Simulation summary

monoclinic HfO2 (space group P21/c), In on Hf's site next to Ta on Hf's site, charge +1, spin 1/2, about C1 symmetry, nucleus: Ta with 7 O at 1.93 to 2.25 Å, part of the defect, 3.71 Å from the atom with the most spin | HSE06 (remark: transition-metal guests' couplings missed their lab check; the isotropic part lacks core polarization; in a test radical the isotropic part was over 25% off the all-electron value) | anisotropic hf constant b(¹⁸¹Ta) (defined by A∥ = a + 2b): 0.28 MHz